First-principles data

Q: What does DFT (r2SCAN) give for orthorhombic AuAgIn3Sn (Pmm2)?
A: The heat of formation is -0.13 eV/atom.

Q: What does hybrid DFT (HSE06) give for orthorhombic HfTi2N2 (Immm) (at a pressure of 7.5 GPa)?
A: The DOS near E_F (about ±0.2 eV) is 0.284 states/eV per atom.

Task: estimate the SevenNet-0 (machine-learned potential) result for tetragonal BaVNiP2 (I-4m2) (biaxial ε_∥ = -0.8%, (110) plane) (remark: without LO-TO splitting).
Answer: highest-frequency Γ mode without LO–TO splitting 325 cm-1

Q: What does DFT-PBEsol give for tetragonal PbSe2 (I4/mcm)?
A: The mean atomic volume is 26.2 Å^3/atom.

Task: estimate the DFT-PBEsol result for monoclinic Ru3Co2Al5 (P2/m).
Answer: electrical resistivity at 300 K 10.9 μΩ cm

Q: What does DFT (LDA) give for Sn2As2Te5 (P-3m1) (+1% biaxial strain in the (0001) plane)?
A: The computed minimum vertical band gap is 0.175 eV.

Task: estimate the DFT-PBEsol result for tetragonal IrPdNi2Si2 (P4mm).
Answer: heat of formation -0.65 eV/atom

Task: estimate the HISS result for tetragonal Ca4La2AlInO2 (I4/mmm).
Answer: mean atomic volume 24.0 Å^3/atom

Q: What does rVV10 give for orthorhombic Ta2Al3Sn (Fmmm)?
A: The mean atomic volume is 22.3 Å^3/atom.

Task: estimate the DFT (r2SCAN) result for tetragonal W2Rh2CuAl3 (P4mm).
Answer: mean atomic volume 14.3 Å^3/atom

Task: estimate the hybrid DFT (HSE06) result for HfAl2 (P6/mmm).
Answer: DOS near E_F (about ±0.2 eV) 0.345 states/eV per atom and mean Fermi speed 7.635 10⁵ m/s

Q: What does DFT (r2SCAN) give for Pt2Ag3Au3 (Fmmm)?
A: The mean atomic volume is 16.7 Å^3/atom.